Compound; Space group; System; Theory; Remark; Result
clean tungsten (110) surface; -; "reaction ZrCp(NMe2)3 → C11H22N3Zr* + H* (by C-H scission; ZrCp(NMe2)3 = (cyclopentadienyl)tris(dimethylamido)zirconium) at a full inhibitor layer of aniline (bound by aniline → C6H6N* + ½ H2; 2.0 per nm²), 1.48 nm² supercell"; r2SCAN+rVV10; -; "reacting C–H bond distance at the saddle point 1.42 Å; reacting H–W bond distance at the saddle point 1.85 Å; reacting C–W bond distance at the saddle point 2.32 Å"
dissociation of adsorbed O₂ into 2 O adatoms on Ir(111) with CH₂CHCH₂ preadsorbed at 1.9 nm⁻²; -; surface cell area 1.03 nm²; harmonic transition-state theory on RPBE//rev-vdW-DF2; -; "log10 of the forward rate constant in s⁻¹ at 200 °C 12.0; log10 of the forward rate constant in s⁻¹ at 300 °C 12.2; log10 of the forward rate constant in s⁻¹ at 400 °C 12.3; 300 °C reverse rate constant per site at unit coverages, log10(k/s⁻¹) -5.2"
B-doped polar orthorhombic ZrO₂ (Pca2₁) with B on 6.25% of cation sites and charge-compensating vacancies on 1.56% of O sites; -; zero stress, one Zr₃₀B₂O₆₃ special quasirandom structure (SQS); r2SCAN+rVV10; not checked against measurements; "cell length a 5.266 Å; lattice constant b 5.046 Å; c-axis lattice constant 5.088 Å"
hydroxylated monoclinic ZrO2(-111), with 4.5 bridging OH per nm²; -; reaction Hf(MeCp)2Me(OMe) → Hf(MeCp)2(OMe)* + Me* (Hf(MeCp)2Me(OMe) = methoxo(methyl)bis(methylcyclopentadienyl)hafnium), 1.33 nm² cell; rev-vdW-DF2//r2SCAN+rVV10; r2SCAN+rVV10 missed its lab check on barriers; apparent barrier (transition state vs. separated reactants) -0.19 eV
reaction Co(tmeda)* → Co* + tmeda* on Si-terminated CoSi2(111) precovered with 16.1 Si per nm²; -; 1.12 nm² cell, tmeda: tetramethylethylenediamine; harmonic transition-state theory on RPBE//rev-vdW-DF2; -; "log10 of the forward rate constant in s⁻¹ at 200 °C 3.6; log10 of the forward rate constant in s⁻¹ at 300 °C 5.3; log10 of the forward rate constant in s⁻¹ at 400 °C 6.5; 300 °C reverse rate constant per site at unit coverages, log10(k/s⁻¹) 13.1"
non-crystalline In–Ga–Zn oxide with [In]:[Ga]:[Zn] = 1:3:6; -; "Zn atom (neighbours O at 1.85, 1.90 and 1.93 Å; nearest metal Ga at 3.18 Å; 2.32 Å from the defect) at an O vacancy (charge +2; the missing O was bonded to 1 In and 2 Zn; nearest metals In at 2.1 Å, Zn at 2.3 Å, Zn at 3.0 Å, Ga at 3.3 Å and Zn at 3.4 Å)"; HSE06 on r2SCAN geometries; "such values missed their lab check; a learned potential made the glass"; "C_Q (e²qQ/h) of ⁶⁷Zn 56.6 MHz; asymmetry parameter η of the electric field gradient tensor 0.19"
isolated slab with 4 metal-atom layers built from bulk ferroelectric Pca21 Hf₀.₅Zr₀.₅O₂ in the (011) orientation; -; polarized along c, alternating planes of hafnium and zirconium, F⁻ attached to the positive face and fluorine substituted for oxygen on the negative face, 1 of each per 37 Å²; r2SCAN+rVV10; not checked against measurements; "polar displacement at the film centre normalised to bulk, projected on the bulk polarisation direction 93 %; abs. IP polar displacement, cations vs. anions, film center 0.217 Å; polar shift of the cation sublattice against the anion sublattice at the slab center, toward the positive face 0.163 Å"
reaction Rh(acac)(cod)* → Rh(cyclo[CH2CH2CHCHCH2CHCHCH])(acac)* + H* on Rh(111) precovered with 10.2 Si per nm²; -; 1.57 nm² cell, acac: acetylacetonate, cod: 1,5-cyclooctadiene; optB88-vdW//rev-vdW-DF2; "the same calculation in rev-vdW-DF2 missed its lab check on clean surfaces' barriers; the barrier may be far too high, as the path may not begin at the reactant's lowest pose; the surface itself rearranges; only an estimate, as no saddle converged; it binds differently on the clean surface"; TS energy shift, covered minus clean surface, gas-referenced -0.59 eV
gaseous Ru(C6H6); -; name: (benzene)ruthenium; ωB97X-D3(BJ); -; central atom–ligand distance d(Ru–C) 2.227 Å
the gas-phase dissociation IrOCl⁺ → IrO⁺ + Cl; -; -; ωB97M-V//ωB97X-D3(BJ); not checked against measurements; reaction energy for dissociation at 0 K 3.29 eV
interstitial carbon at the Σ3 (111)[11̄0] symmetric tilt grain boundary in NiAl with the CsCl structure; -; 7.04 at/nm² of solute; PBEsol + Landauer transport; "the same calculation in r2SCAN missed its lab check on pure metals' clean boundaries; may not be converged"; "impurity-induced excess boundary resistance (resistance × area) 0.332 fΩ m²; area-specific resistance 1.01 fΩ m²; average probability of electron reflection 52.3 %; area-normalised Landauer conductance, G/A 0.5168 ×10¹⁵ S/m²"
isolated Kr⁰–Kr⁰ atom pair; -; lowest-energy electronic solution found; scalar-relativistic r2SCAN; -; "highest occupied orbital eigenvalue εH at 1.3 Å -2.57 eV; highest occupied orbital eigenvalue εH at 1.4 Å -2.49 eV; highest occupied orbital eigenvalue εH at 1.5 Å -2.62 eV; highest occupied orbital eigenvalue εH at 1.6 Å -2.06 eV; highest occupied orbital eigenvalue εH at 1.8 Å -3.05 eV; highest occupied orbital eigenvalue εH at 2 Å -4.46 eV"
isolated neutral Sr–Pt atom pair; -; different orbitals for different spins, lowest state found; scalar-relativistic r2SCAN; -; "⟨S²⟩ value at R = 0.35 Å 6.02; ⟨S²⟩ value at R = 0.4 Å 6.01; ⟨S²⟩ value at R = 0.45 Å 1.01; ⟨S²⟩ value at R = 0.5 Å 2.01; ⟨S²⟩ value at R = 0.6 Å 2.01; ⟨S²⟩ value at R = 0.7 Å 2.00"
Al/Rh-terminated RhAl(110) with one Rh atom 0.2 Å below the surface replaced by Mo; -; -; rev-vdW-DF2; this method missed its lab check on pure metals; "substitution energy of Mo for Rh relative to bulk Mo and bulk Rh 2.80 eV; E_segr from a like site at 4.3 Å depth to this site (negative if exothermic) 0.13 eV"
a-GaZnO (Ga:Zn = 1:5); -; "O atom (of a hydroxyl; neighbours Ga at 1.93 Å (which has 4 O), Zn at 2.12 Å (4 O), Zn at 2.37 Å (3 O); H at 0.979 Å; 0.98 Å from the defect) at interstitial H (charge -1; as a hydroxyl; nearest metals Zn at 2.3 Å, Zn at 2.4 Å, Ga at 2.5 Å, Zn at 2.5 Å and Zn at 2.6 Å)"; LAK on r2SCAN geometries; "such values missed their lab check; a learned potential made the glass; it may ionize in a larger cell; metals trap two of the electrons, and in HSE06 such forms are almost never as stable as charge +1; includes a lasting rearrangement of the glass"; "NQCC C_Q for ¹⁷O -5.43 MHz; asymmetry parameter η of the electric field gradient tensor 0.30"
tetragonal MoSi₂; I4/mmm, No. 139; freestanding [100]-oriented nanowire, 1.06 nm in diameter,, 21 atoms/cell, cell formula Mo₇Si₁₄; RPBE on rescaled r2SCAN geometries; "functionals differ widely on its moments; its moments gain little, and may vanish with more k-points"; density of states at the Fermi level 0.491 states/(eV atom)
beta-N₄Si₃; -; tin on the silicon site, charge -1, spin 1/2, about Cs symmetry, nucleus: Si with 4 N at 1.67 to 1.76 Å, 3.02 Å from the atom with the most spin, mean of 2 alike; PBEsol on HSE06 geometries; this charge is never the stable one; site spin magnetisation (Voronoi-cell integration) 0.008 electrons
free-standing rutile (P42/mnm) TiO₂(100) slab with 6 cation layers; -; (2×2) surface cell of 54 Å², 3 HCl adsorbed per side; PBEsol on r2SCAN+rVV10 geometries; not checked against measurements; "E_surf (mean of both faces, relative to the crystal and free HCl at 0 K) 0.09 J/m²; adsorption energy per HCl relative to the bare film (negative if favorable) -0.815 eV"
pyridine adsorbed on amorphous SiO2 with 4.1 OH per nm²; -; coverage 0.69 per nm², intact; CCSD(T)-corrected RPA+rSE//r2SCAN+rVV10; "this method missed its lab check; one small patch, and a learned potential made the glass; the surface is metastable, as it has a lower form"; adsorption energy, negative when adsorption is favourable -1.07 eV
CHC(C)NCHC_ads on nickel (111); -; -; r2SCAN+rVV10//rev-vdW-DF2; the same calculation in rev-vdW-DF2 missed its lab check; ΔEf (vs. CH₄(g), NH₃(g), H₂(g)) 8.66 eV
vacancy-compensated antipolar Pbca-HfO₂ (12.5 cation% La, 6.25 cation% Ce, 3.12% of O sites vacant); -; zero stress, one Hf₂₆La₄Ce₂O₆₂ special quasirandom structure (SQS); r2SCAN+rVV10; not checked against measurements; "shortest lattice parameter of the pseudocubic cell 5.100 Å; pseudocubic lattice parameter bpc, with apc ≤ bpc ≤ cpc 5.164 Å; long-axis lattice parameter of the pseudocubic cell 5.293 Å"
gas-phase ion-pair formation e⁻ + HfCl2(OEt) → HfCl2⁻ + OEt⁺ (rearranged) + e⁻; -; -; CCSD(T)//ωB97X-D3(BJ); not checked against measurements; thermodynamic threshold energy at 0 K 10.26 eV
Si₀.₅Ge₀.₅(100)-(2×1) with one H on each dimer atom, after exchanging 4.9 H per nm² for I; -; 1.23 nm² surface cell; r2SCAN+rVV10; one random arrangement of the alloy; back bonds broken per computational cell 0.0
NH₄⁺-assisted Si–O cleavage by aqueous HF₂⁻ in the Si(OH)₃-OSiH₃ model of SiO₂; -; 3 extra explicit H2O, [preassociated etchant] = 1 M, associative mechanism; PBE0-D3(BJ)/SMD//B3LYP-D4; this method missed its lab check; "largest free energy barrier at 25 °C measured from the reactants or any preceding minimum 51.9 kJ mol⁻¹; log10 of the reaction rate per bond in 1/s from the Eyring equation at 25 °C with the preassociated etchant complex at 1 M 3.7"
Cl substituting for Si at the coincidence interface of C54 TiSi2(001) with Ru(0001); -; substituting on the most compressed Si site, one solute atom per 0.79 nm², matched at 1:3 surface cells, rotated by 29.9°, Ru strained by 2% and 1.4%, with a the shortest axis and c the longest; DFT (r2SCAN); "not checked against measurements; an idealized interface, with no sites tried inside the Ru"; solute binding energy relative to a substitutional site in bulk TiSi₂, negative if bound 0.89 eV
OZn; -; copper on the zinc site next to an oxygen vacancy defect, charge +2, spin 1/2, about Cs symmetry, nucleus: O with 4 Zn at 1.97 to 1.98 Å, 5.07 Å from the atom with the most spin; PBEsol on HSE06 geometries; -; "isotropic ¹⁷O HFCC -2.06 MHz; uniaxial hyperfine constant b of the oxygen-17 nucleus (A∥ = a + 2b) -1.92 MHz; eQV_zz/h at the ¹⁷O nucleus -0.69 MHz; site spin magnetisation (Voronoi-cell integration) 0.011 electrons"
the gas-phase dissociation MoCl5(NHMe2)⁻ → MoCl4(NHMe2)⁻ + Cl; -; -; ωB97M-V//ωB97X-D3(BJ); "not checked against measurements; far from the other functionals"; reaction energy for dissociation at 0 K 2.88 eV
solid Ti(C11H19NSi)Cl2 (C11H19NSi has SMILES CC(C)(C)[N-][Si](C)(C)c1ccc[cH-]1); -; molecular crystal in P1̄ with Z = 2 in the primitive cell, ordered approximant of a disordered structure; rev-vdW-DF2; "this method missed its lab check on differences between like compounds; this functional's sublimation energies depend on the pseudopotentials"; "static energy of sublimation ΔE_sub, phonons and molecular vibrations excluded 109.1 kJ mol⁻¹; sublimation enthalpy at 298 K, estimated as the static lattice energy magnitude minus 2RT 104.1 kJ mol⁻¹; negative of the intermolecular lattice energy 112.5 kJ mol⁻¹; energy of the gas-phase optimised molecule relative to the isolated molecule in its crystal conformation -3.4 kJ mol⁻¹"
N-terminated rock-salt TaN(111) / hcp Ru(0001) junction; -; stacking from bottom to top, 3:4 coincidence cell, strain ≤ 0.2%, close-packed rows rotated by 30° from one crystal to the next; PBEsol + Landauer transport; "the same calculation in r2SCAN missed its lab check on sharp joins of pure metals; an idealized interface"; "area-specific resistance 2.03 fΩ m²; mean electron reflection coefficient for incidence from the bottom TaN layer 77.4 %; mean electron reflectivity seen from the upper Ru 77.1 %; area-normalised Landauer conductance, G/A 0.3807 ×10¹⁵ S/m²"
non-crystalline In–Ga–Zn oxide with [In]:[Ga]:[Zn] = 5:1:3; -; "Zn atom (bonded to 5 O; 3.91 Å from the defect) at an O vacancy holding one H (charge +1; as H on metal; the missing O was bonded to 2 In and 2 Zn; nearest metals Zn at 1.7 Å, In at 2.5 Å, In at 2.7 Å, Zn at 2.8 Å and Ga at 3.1 Å)"; DFT (r2SCAN); "not checked against measurements; a learned potential made the glass; includes a lasting rearrangement of the glass; without the cell's charged background, about 0.2 eV higher per unit of positive charge; with the core hole its sign may differ"; "Zn 1s XPS binding energy shift (initial-state approximation) referenced to the mean of all Zn sites in the defect-free film -0.06 eV; defect-induced initial-state shift in the Zn 1s binding energy of the same atom 0.26 eV"
interstitial H in the Si₄O₅N₂/Si(001) interface region; -; depth 8.2 Å in Si (interface 2), bonded to 2 Si in charge state +1 and to 1 Si in charge state -1; HISS; "one site in one model; a metastable level in HSE06; the same calculation in HSE06 missed its lab check"; "thermodynamic transition level ε(+1/0) relative to the Si valence band maximum 1.17 eV; thermodynamic transition level ε(0/-1) relative to the Si valence band maximum 1.05 eV"
C6* chain formation from the C6* ring on ruthenium (0001); -; chain-C6: a chain of bare carbon atoms, ring-C6: a ring of bare carbon atoms; rev-vdW-DF2; -; "C–C distance at the transition state (breaking bond) 2.02 Å; ν‡ (magnitude of the imaginary frequency, fixed slab) 532 cm-1; q_Bader(ads) at the TS -1.48 e; ZPE correction to the forward barrier -0.07 eV"